Simulation summary

HSE06 on r2SCAN geometries predicts that an In atom (bonded to 6 O at 2.09 to 2.28 Å) in amorphous InGaZnO4 of low density (5.24 g/cm³) (defect-free, quenched sample 6) (remark: such values missed their lab check, which had only other elements; a learned potential made the glass) has a quadrupole coupling C_Q of ¹¹⁵In of -203 MHz.